Calculated properties

crystal  method  QE at 470 nm [%]
2H-CuAlO2  a photodiode's simulation (drift-diffusion, with HSE06's gap and AMSET on r2SCAN's bands)  0.00